DFT results

the gas-phase dissociative ionization e⁻ + TeBr(NH2) → Te(NH2) + Br⁺ + 2 e⁻
functional: CCSD(T)//ωB97X-D3(BJ)
remark: not checked against measurements
0 K thermochemical limit for the reaction: 13.93 eV